Simulation summary

| Compound | Symmetry | Method | Cohesive energy by diffusion Monte Carlo [eV per atom] |
|---|---|---|---|
| magnesium beryllium arsenide MgBe2As2 | P-3m1 | diffusion Monte Carlo on cohesion (with LDA's fixed nodes) | 3.22 |
| KBaSb | P-62m | diffusion Monte Carlo on cohesion (with LDA's fixed nodes) | 2.76 |
| rubidium potassium aluminum phosphide Rb2KAlP2 | Ibam | diffusion Monte Carlo on cohesion (with LDA's fixed nodes) | 2.75 |
| AgBrCuI | R3m | diffusion Monte Carlo on cohesion (with LDA's fixed nodes) | 2.50 |
| B2SSe | R3m | diffusion Monte Carlo on cohesion (with LDA's fixed nodes) | 4.71 |
| calcium scandium arsenide Ca3ScAs3 | R3c | diffusion Monte Carlo on cohesion (with LDA's fixed nodes) | 3.91 |
| calcium carbide CaC2 | I4/mmm | diffusion Monte Carlo on cohesion (with LDA's fixed nodes) | 5.86 |
| Ca3NP | Pnma | diffusion Monte Carlo on cohesion (with LDA's fixed nodes) | 3.77 |